Simulation summary

- MgHg$_{2}$Zn$_{3}$Te$_{6}$ (#156), -3.6% biaxial strain parallel to (10$\bar{1}$0): SevenNet-l3i5 (machine-learned potential) strain-induced change in total energy 15.89 meV/atom, average in-plane normal stress (+ tensile, − compressive) -2.132 GPa
- Al$_{2}$Te$_{3}$ (aluminium telluride) (#109): hybrid DFT (HSE06) cell length a 7.735 Å, cell length c 11.98 Å, calculated density 4.049 g cm⁻³, average nearest-neighbor distance 2.601 Å, shortest Al–neighbor distance in the first coordination shell 2.576 Å, longest center-to-vertex distance in the Al coordination polyhedron 2.672 Å [experimental value: Al2Te3 (phase not stated): density = 4.5 g/cm³ (300 K)]
- Tl$_{2}$LiAlH$_{6}$ (#225): SevenNet-l3i5 (machine-learned potential) formation energy per atom 0.09 eV atom⁻¹
- MoPtAgAl (#216): hybrid DFT (HSE06) lowest zone-center optical phonon frequency (negative if imaginary) 105.2 cm⁻¹
- CuAgAl$_{2}$Te$_{4}$ (#39): hybrid DFT (HSE06) (remark: doubtful: it includes the strain energy of another functional's geometry) configurational energy (I$\bar{4}$ ordering taken as zero) 42.58 meV/atom
- NpGe$_{3}$ (#123): hybrid DFT (HSE06) net spin moment 0.00 μB/atom
- CaAgZnSi$_{2}$ (#119): DFT (r2SCAN) volume per atom 18.4 Å^3/atom
- L12 Pt$_{3}$In (#221), +0.8% strain applied along the [110] axis: WC electronic density of states near the Fermi level (within about 0.2 eV) 0.768 states/eV per atom, average Fermi velocity 3.908 10⁵ m/s
- La$_{2}$Sc$_{2}$HfZrPt$_{4}$ (#21), [100]–[001] shear strain: +2.25%: PET-MAD-S 1.6 (machine-learned potential) strain-induced change in total energy 1.326 meV/atom, shear stress 0.780 GPa
- Cd$_{2}$Be$_{3}$S$_{3}$Se$_{2}$ (#44): GW (G0W0@r2SCAN) calculated band-gap energy 3.00 eV
- CuCoCl$_{3}$I (#1): SevenNet-l3i5 (machine-learned potential) lowest zone-center optical phonon frequency (negative if imaginary) 31.40 cm⁻¹
- ScAgLi$_{2}$ (#225): MS0 electronic density of states near the Fermi level (within about 0.2 eV) 1.239 states/eV per atom, average Fermi velocity 2.756 10⁵ m/s
- GeBi$_{2}$Se$_{2}$Te$_{2}$ (#166), at 6 GPa: HSE12s (remark: doubtful) electronic density of states near the Fermi level (within about 0.2 eV) 0.387 states/eV per atom
- Rb$_{2}$SnCl$_{6}$ (rubidium hexachlorostannate(IV)) (#225), lattice parameters set to K$_{2}$SnCl$_{6}$ values: DFT-PBEsol electron effective mass 0.43 m_0
- Sc9Al3SO2 (P-3m1), on the lattice of Y9Al3SO2: DFT-PBEsol electronic density of states near the Fermi level (within about 0.4 eV) 0.960 states/eV per atom
- Hf$_{2}$PtNiGe$_{2}$ (#160): DFT (r2SCAN) elastic Debye temperature θ$_{D}$ 326.2 K